When LiAgIn$_2$Se$_4$ in I$\bar{4}$, tetragonal ((100) plane strained biaxially by +1%) is calculated with HSE, the c lattice constant is 11.90 Å, the mass per unit volume is 4.983 g/cm^3, the average nearest-neighbor distance is 2.596 Å, the shortest In–X distance (X in the first shell) is 2.602 Å, the first-shell In bond distance (max.) is 2.606 Å and the lattice strain perpendicular to the (100) planes is -1.312 %. We ran GGA-PBEsol on NiPbBr$_6$ in R$\bar{3}$, rhombohedral and found that its formation energy from the elements is -0.56 eV per atom. We ran HSE on Ag$_2$V$_2$TiSe$_6$ in P$\bar{3}$1m, trigonal and found that its max. atomic spin moment m$_s$ is 2.124 μB. We ran optB88-vdW on BaSr$_2$ZnTe$_4$ in P2/m, monoclinic (remark: doubtful: it includes the strain energy of another functional's geometry) and found that its formation energy from the elements is -1.31 eV per atom. We ran HSE03 on iron antimonate (FeSbO$_4$) in I4$_1$md, tetragonal ((001) plane strained biaxially by -1.2%) and found that its computed E$_{gap}$ is 2.59 eV. When In2HfBr2I4 in C2/m is calculated with DFT-LDA, the computed direct gap E$_g$,dir is 1.983 eV. When HfTa$_2$VC$_3$ in R3m, rhombohedral is calculated with OFR2 (remark: doubtful: it includes the strain energy of another functional's geometry), the formation energy from the elements is -0.64 eV per atom. When Zr$_5$Sb$_4$ in P6$_3$/mcm, hexagonal ((11$\bar{2}$0) plane strained biaxially by -3%) is calculated with WC, the N(E) within ~0.4 eV of E$_F$ is 0.591 states/eV per atom. We ran GGA-PBEsol on Ba2Sc2O5 in Pbam (at 4 GPa) and found that its median energy of optical transitions is 8.062 eV. When SrHg$_2$Ga$_2$ in P4/nmm, tetragonal ((110) plane strained biaxially by +2%) is calculated with r²SCAN, the volume is 24.4 Å3/atom. We ran MACE-MPA-0 (machine-learned potential) on CoAg$_6$Al in P4/mmm, tetragonal ((001) plane strained biaxially by +0.75%) and found that its E(ε) − E(0) is 0.509 meV/atom and its mean in-plane stress σ$_∥$ (positive = tensile) is 0.635 GPa. We ran HSE on InAlO$_3$ in R3c, rhombohedral ((10$\bar{1}$0) plane strained biaxially by -3%) and found that its computed direct gap E$_g$,dir is 4.176 eV. We ran GGA-PBEsol on FeCo3Pt in P21/m (+0.75% biaxial strain in the (001) plane) and found that its first-shell Co bond distance (max.) is 2.769 Å and its lattice strain perpendicular to the (001) planes is -0.797 %. When TiPtPb in F-43m (on the lattice of HfPtPb) is calculated with HSE (remark: doubtful: two programs disagree under PBEsol), the computed direct gap E$_g$,dir is 1.874 eV. We ran r²SCAN on BeSiN2 in P3m1 and found that its ΔE relative to Pca21 is 66.78 meV/atom. When Sr2BiSbO6 in R-3 (at 8 GPa) is calculated with GGA-PBEsol, the volume is 14.0 Å3/atom.